crystal  case  theory  result
gaseous Mg(NEtMe)(OH)⁺  doublet, cation of: (ethylmethylamido)(hydroxo)magnesium  ωB97X-D3(BJ)  internuclear separation R(Mg–N) 2.050 angstrom; internuclear separation R(Mg–O) 1.730 angstrom; θ(N–Mg–O) 174 degrees
gaseous Mg(NHtBu)2  -  PBE0-D3(BJ)  d_Mg-N (central atom-ligand bond) 1.898 angstrom; IAO atomic charge at the Mg centre 1.60 e; central-atom Mg charge from Bader charge analysis 1.69 e
gaseous Mg(iPr-amd)  name: (N,N'-diisopropylacetamidinato)magnesium  ωB97X-D3(BJ)  distance between the central Mg atom and a coordinating N atom 2.063 angstrom; θ(N–Mg–N) 66 degrees
gaseous Mg(NMe2)⁻  singlet, anion of: (dimethylamido)magnesium  ωB97X-D3(BJ)  internuclear separation R(Mg–N) 2.011 angstrom